C15 CaNi2 [Fd-3m] by OFR2 -> net magnetization 0.00 Bohr magnetons per atom
α-MoB2 [P6/mmm] by r2SCAN -> net magnetization 0.00 Bohr magnetons per atom